Computed values

## ZrTe2 (space group P-3m1), +1% biaxial strain in the (0001) plane
PBE+D3(BJ) results
remark: without LO-TO splitting
highest-frequency Γ mode without LO–TO splitting: 221 1/cm

## rhombohedral Fe3 Li3 O8 Pt1 (space group R-3m)
PET-OMat-S (machine-learned potential) results
remark: not the ground state; without LO-TO splitting
highest-frequency Γ mode without LO–TO splitting: 576 1/cm

## monoclinic Li1 Mn3 O6 Rb1 (space group C2)
SevenNet-0+D3(BJ) (machine-learned potential) results
remark: without LO-TO splitting
highest-frequency Γ mode without LO–TO splitting: 572 1/cm

## NiMo (space group Pm-3m), on the lattice of NiFe
EAM (force field) results
remark: without LO-TO splitting
highest-frequency Γ mode without LO–TO splitting: 308 1/cm

## γ-CuTi-type TiAg, -1.5% uniaxial strain along [100]
EAM (force field) results
remark: without LO-TO splitting
highest-frequency Γ mode without LO–TO splitting: 257 1/cm

## Cd4Te3Se (space group P-43m), +3% biaxial strain in the (111) plane
DFT-LDA results
remark: without LO-TO splitting
highest-frequency Γ mode without LO–TO splitting: 166 1/cm

## Mn5Fe3 (space group I4/mmm)
MACE-MPA-0 (machine-learned potential) results
remark: without LO-TO splitting
highest-frequency Γ mode without LO–TO splitting: 155 1/cm

## hexagonal ordered InGa0.5Al0.5O3 (space group P-6m2), at 8 GPa
SevenNet-l3i5 (machine-learned potential) results
remark: without LO-TO splitting
highest-frequency Γ mode without LO–TO splitting: 714 1/cm

## rhombohedral ordered Cd0.5Zn0.5SnO3 (space group R3)
MACE-MPA-0+D3(BJ) (machine-learned potential) results
remark: without LO-TO splitting
highest-frequency Γ mode without LO–TO splitting: 603 1/cm

## rhombohedral Bi5 Sb3 (space group R3m)
MACE-MPA-0 (machine-learned potential) results
remark: without LO-TO splitting
highest-frequency Γ mode without LO–TO splitting: 130 1/cm

## monoclinic Al1 N7 Ti6 (space group C2/m)
SevenNet-0 (machine-learned potential) results
remark: without LO-TO splitting
highest-frequency Γ mode without LO–TO splitting: 545 1/cm

## TiWCN (space group P3m1)
PET-MAD-S 1.6 (machine-learned potential) results
remark: without LO-TO splitting
highest-frequency Γ mode without LO–TO splitting: 713 1/cm

## rhombohedral C1 Ge3 Sn2 Zr2 (space group R3m)
PET-OMat-S (machine-learned potential) results
remark: without LO-TO splitting
highest-frequency Γ mode without LO–TO splitting: 463 1/cm

## orthorhombic ordered Mg0.25Cd0.25Zn0.5O (space group Amm2), -1.6% uniaxial strain along [010]
DFT (PBEsol) results
remark: without LO-TO splitting
highest-frequency Γ mode without LO–TO splitting: 573 1/cm

## WMoS4, sheet, +1.5% uniaxial strain in its plane, at right angles to a shortest lattice vector
GFN1-xTB (tight binding) results
remark: without LO-TO splitting
highest-frequency Γ mode without LO–TO splitting: 429 1/cm

## tetragonal ordered Cd0.5Hg0.5Te (space group P-4m2)
DFT (r2SCAN) results
remark: without LO-TO splitting
highest-frequency Γ mode without LO–TO splitting: 143 1/cm